Calculated properties

r2SCAN meta-GGA run on CoIrRu2 (space group P-6m2, no. 187) finished: density of states within about 0.2 eV of the Fermi energy = 0.996 states/eV per atom, spin polarization ratio near the Fermi energy = 7.90 %, highest spin magnetic moment among all atomic sites = 1.744 Bohr magnetons
mBEEF run on Sc2Se3(010) slab (space group P21/m, no. 11), 3.8 Å film (remark: doubtful: it includes the strain energy of another functional's geometry) finished: E_surf = 0.40 J m-2